crystal  space group  case  method  surface energy γ [J/m²]
MgHg2SSe2  Cmc21  (010) facet, thickness t = 10.9 Å  r²SCAN  0.3